Computed values

| Crystal | Symmetry | Functional | Remark | Result |
|---|---|---|---|---|
| trigonal Ca$_{3}$Te$_{2}$S | P$\bar{3}$m1, no. 164 | r2SCAN with spin–orbit coupling | - | relaxation-time-normalized electrical conductivity of the undoped crystal parallel to the a axis at 900 K 0.00070 ×10¹⁸ per Ω m s; intrinsic σ/τ along c at 900 K 0.00043 ×10¹⁸ per Ω m s |
| monoclinic silver tin phosphide Ag$_{3}$SnP$_{7}$ | P2$_{1}$/m, no. 11 | r2SCAN with spin–orbit coupling | The undoped crystal's own electrons and holes change the coefficient by 10 μV/K or more up to 10¹⁸ per cm³ at 600 K and up to 10¹⁹ at 900 K, and the second set's often at heavier doping and lower temperature too. Those values hang on the gap, and on giving electrons and holes the same relaxation time. r2SCAN usually makes a gap too narrow. HSE06 gives these bands a gap of 1.09 eV | σ/τ (undoped, 600 K) 0.0082 ×10¹⁸ per Ω m s; σ/τ (undoped, 900 K) 0.15 ×10¹⁸ per Ω m s |
| cubic Li-Au-In compound Li$_{2}$AuIn | F$\bar{4}$3m, no. 216 | r2SCAN with spin–orbit coupling | The undoped crystal's own electrons and holes change the coefficient by 10 μV/K or more up to 10²⁰ per cm³ at 300 K, up to 10²¹ at 600 K and up to 10²¹ at 900 K, and the second set's often at heavier doping and lower temperature too. Those values, of which some even have their sign reversed, hang on the overlap, and on giving electrons and holes the same relaxation time. r2SCAN can close a real gap. HSE06 gives these bands no gap | σ/τ (undoped, 300 K) 1100 ×10¹⁸ per Ω m s; σ/τ (undoped, 600 K) 1100 ×10¹⁸ per Ω m s; σ/τ (undoped, 900 K) 1100 ×10¹⁸ per Ω m s |
| Ag2In2TeS3 | C2 | HSE06 with spin–orbit coupling | - | σ/τ (undoped, 900 K) 0.0019 ×10¹⁸ per Ω m s |